According to optB86b-vdW, Pt3Re [I4/mmm] has a volume of 15.1 Å³ per atom. At the DFT-HSE06 level, NaTe [R3m] shows a calculated smallest direct gap of 0.912 eV. According to DFT-PBEsol, AgBC4N4 [P-43m] has a calculated band gap of 4.16 eV. At the DFT-r2SCAN level, CaPt3Y2 [P4/mmm] shows a lattice constant a of 3.493 Å, a lattice constant c of 10.42 Å, a density of 10.49 g/cm³, a mean distance to the nearest neighbour of 2.976 Å and a mean distance from Pt to its 13 nearest neighbours of 3.185 Å. According to PET-OMAD-S+D3(BJ) (machine-learned potential), InN6Sc4Y [Pmmm] (remark: without LO-TO splitting) has a top optical phonon of 658 cm⁻¹. According to DFT-PBEsol, OSeZn2 [P3m1] (at 1 GPa) has a lowest optical phonon at the zone centre (negative if imaginary) of 52.26 cm⁻¹. According to r2SCAN+rVV10, Pb3Te4 [R-3m] (remark: without LO-TO splitting) has a top optical phonon of 118 cm⁻¹. At the DFT-r2SCAN level, ordered Ga0.25Al0.75Sb0.75As0.25 [Pmm2] (remark: doubtful) shows a mean electron mass of 0.17 electron masses.